DFT results

[transition-state theory on rev-vdW-DF2//r²SCAN+rVV10 (no better than guessing on published processes)] clean TiN(100) versus amorphous SiO₂ with a surface OH density of 4.1 per nm², initial uptake of MoOCl4 after the inhibitor butanal (100 Pa; a full layer wherever it stays), p_precursor = 10 Pa (remark: this method missed its lab check on sticking probabilities; first steps on ideal surfaces, not a film's selectivity; one patch of a glass that a learned potential made; the limits are for a further step that takes 1 s or no time; the slab has a lower form; this approach missed its lab check on selectivity): lower limit of log10 of the uptake rate on TiN(100) over that on SiO₂ at 250 °C = -14.2, lower limit of log10 of the uptake rate on TiN(100) over that on SiO₂ at 400 °C = -14.2, lower limit of log10 of the uptake rate on TiN(100) over that on SiO₂ at 550 °C = -14.2, upper limit of the base-10 logarithm of the uptake rate on TiN(100) relative to SiO₂ at 250 °C = -1.1, upper limit of the base-10 logarithm of the uptake rate on TiN(100) relative to SiO₂ at 400 °C = -1.0, upper limit of the base-10 logarithm of the uptake rate on TiN(100) relative to SiO₂ at 550 °C = -0.9